hcp Dy in P63/mmc was studied in HSE06 hybrid DFT (remark: 4f moments left out), where its spin moment at the Dy site equals 0.38 μ_B. Measurements on Dy (P63/mmc) find an ordered moment of 9.5 μB (hexagonal, for Dy, neutron diffraction).